Computed values

A surface Co atom (bonded to 9 Co, and to 2 C of the adsorbate; 0.2 Å above the adsorbate-free surface's top heavy atom; one of 2 alike) beside intact adsorbed RuCp2 on Co(0001) (clean surface) (areal coverage of 1.19 per square nanometer) was studied in RPBE ΔSCF on r2SCAN+rVV10 geometries (remark: its lab check passed, but had no case like this; partly dissociated, with a bond stretched by over 18%; at best metastable, as a reacted form is lower; about the mean of a spin-split line), where its ΔBE(Co 2p3/2) vs. the substrate peak equals -0.14 eV.